crystal & space group & method & result \\
\hline
Ag$_{2}$HfVO$_{5}$ & P4/nmm, No. 129 & r2SCAN+U & largest atom-resolved magnetic moment 0.15 μB; magnetic polarization J 0.02 T; absolute DOS spin polarization at E$_{F}$ 68 % \\
ReMnGe$_{2}$ & Pmc2$_{1}$, No. 26 & r²SCAN & computed bandgap 0.00 eV \\
NiFeAl$_{2}$S$_{5}$ & Cm, No. 8 & r2SCAN+rVV10 & ρ 3.58 g/cm^3; energy relative to competing phases 24 meV/atom; E$_{coh}$ per atom 4.54 eV/atom \\
Mg$_{2}$Sn$_{3}$O$_{8}$ & P6$_{3}$mc, No. 186 & an optimally tuned hybrid (PBE-based) & SR exact-exchange weight from optimal tuning 26.7 %; quadratic spread of the Wannier function used to tune the functional 0.92 Å² \\